Calculated properties

RPBE//rev-vdW-DF2 predicts that AlH(CH$_{3}$)$_{2}$Cl* + TiCl$_{3}$* → Ti(CH$_{3}$)Cl$_{3}$* + AlH(CH$_{3}$)Cl* on Al$_{3}$Ti(110) (Al termination) (remark: this method puts whole depositions too far uphill) has an energy of reaction with all species adsorbed separately of -0.43 eV.

optB88-vdW//rev-vdW-DF2 gives the reaction SiH3CH3* → CH3* + SiH3* on Ni-terminated δ-Ni2Si(100) (axes b < a < c) precovered with 2.9 PF3 per nm² (lateral cell area: 1.05 nm²) (remark: not checked against measurements; it may split as it lands; the layer rearranges into a higher form than its reference, and a lower one may exist) an energy of reaction with all species adsorbed separately of 0.11 eV.

rev-vdW-DF2 gives the reaction Sc(N(CH3)2)2* → Sc(CH3NCH2)(N(CH3)2)* + H* on Sc/Si-terminated ScSi(010) (axes c < a < b) (remark: this method puts whole depositions too far uphill) an energy of reaction with all species adsorbed separately of -0.44 eV.

r²SCAN on r²SCAN+rVV10 geometries predicts that the reaction Si-CH3 + CH3OH → Si-OCH3 + CH4 of one molecule with one Si-CH3 bond in hydrogenated amorphous silicon carbide (SiC:H) with 42% H (modelled as Si40C44H60) (at one 1.88 Å bond picked as typical, with the attacked Si bonded to 4 C, and the leaving C to 3 H and 1 Si at angles of 106°, 108° and 120° to the bond) (remark: the same calculation in r2SCAN+rVV10 missed its lab check on reaction energies; the glass is a bond-switching model) has a reaction energy (relative to the gas-phase molecule and pristine glass, by-product in the gas phase, negative if exothermic) of -1.24 eV.